Calculated properties

ωB97X-D3(BJ) run on saddle point for the gas-phase SiCl2I2 + HI → SiClI3 + HCl protonolysis reaction, singlet PES finished: H-Cl distance (forming bond) = 1.42 Å, H-Cl Mayer bond order (forming bond) = 0.64
ωB97X-D3(BJ) run on the transition state of the gas-phase silylation MoOCl3 + SiH2Cl2 → MoO(SiHCl2)Cl2 + HCl, doublet path finished: H-Cl distance (forming bond) = 1.47 Å, H-Cl Mayer bond order (forming bond) = 0.52
ωB97X-D3(BJ) run on encounter complex in the gas-phase protolytic reaction of WO(CH3O)Cl3 with CH3OH yielding WO(CH3O)2Cl2 and HCl, 2S+1 = 1 finished: H-Cl distance (bond that the reaction forms) = 2.49 Å, H-Cl Mayer bond order (bond that the reaction forms) = 0.02
ωB97X-D3(BJ) run on saddle point for the gas-phase RuCl2(CO)3 + N2H4 → Ru(NH2NH)Cl(CO)3 + HCl protonolysis reaction, 2-step reaction in the singlet state, step 1 finished: H-Cl distance (bond that the reaction forms) = 2.37 Å, H-Cl Mayer bond order (bond that the reaction forms) = 0.09